formula & space group & case & functional & result \\
\hline
Ag₂AsCuS₄ & Pc & - & HSE06 & volume 21.4 Å³/atom \\
RuPdAl₂ intermetallic & P4/mmm & spin-orbit: if heavy & phonons alone in r2SCAN, at 300 K & phonon-limited resistivity at 300 K in r2SCAN, with any correction for spin-orbit coupling 4.02 μΩ cm; mean free path of electrons at 300 K in r2SCAN, with any correction for spin-orbit coupling 51.0 nm \\